Simulation summary

(1 0 0)-oriented CaFHO surface in Pmn21, no. 31, d_slab = 8.8 Å by r2SCAN+rVV10 => calculated smallest direct gap 4.647 eV
(1 0 0)-oriented HgP2 surface in Pna21, no. 33, d_slab = 19.6 Å by HSE06 hybrid DFT => calculated smallest direct gap 2.116 eV
(1 1 0)-oriented CdS3Zn2 surface in Cmc21, no. 36, d_slab = 17.5 Å by HSE06@PBE => calculated smallest direct gap 3.053 eV
(0 0 1)-oriented BiCuS3Sr surface in P21/m, no. 11, d_slab = 8.4 Å by DFT (PBEsol) => calculated smallest direct gap 1.536 eV
InSbSeTe2 in R3m, no. 160, two-dimensional crystal, 2-layer-thick film by GLLB-SC => calculated smallest direct gap 0.632 eV
F6SnSr in Fm-3m, no. 225 by PBEsol+D3(BJ) => calculated smallest direct gap 5.309 eV
(1 0 0)-oriented GeHgSe surface in Pmn21, no. 31, d_slab = 11.6 Å by HSE06 hybrid DFT => calculated smallest direct gap 0.743 eV
CoU in I213, no. 199 by HISS => calculated smallest direct gap 0.380 eV